First-principles data

PW6B95-D3(BJ)//ωB97X-D3(BJ) run on gaseous Co(SiClF2)(tmeda)Cl, tmeda: tetramethylethylenediamine finished: doublet–quartet energy difference E(doublet) − E(quartet) = 39.9 kJ/mol
PBE0-D3(BJ)//ωB97X-D3(BJ) run on gaseous Co(SiClF2)Cl (remark: a ground state's spin is unsure) finished: doublet–quartet energy difference E(doublet) − E(quartet) = 38.9 kJ/mol
PBE0-D3(BJ)//ωB97X-D3(BJ) run on gaseous Ir(NH2)F5 (remark: the doublet is spin-contaminated, so the true gap may be twice this; strong spin-orbit coupling is left out) finished: doublet–quartet energy difference E(doublet) − E(quartet) = 16.3 kJ/mol